DFT results

Crystal & Symmetry & System & Theory & E$_{vac}$ − E$_{CBM}$ [eV] \\
\hline
ordered MgS$_{0.8}$Se$_{0.2}$ & I4/mmm, no. 139 & (100) facet, 5.6 Å film & HISS & 3.55 \\
La3CuO6 & P2/m & (110) surface, 12.6 Å film & r2SCAN+D3(BJ)-ATM & 4.36 \\
Sr$_2$PdO$_4$ & Pbam, no. 55 & (010) facet, 9.8 Å film & HISS+SOC & 2.44 \\
BaGeP$_2$ & I$\bar{4}$2d, no. 122 & (110) facet, 10.2 Å film & r2SCAN+SOC & 2.88 \\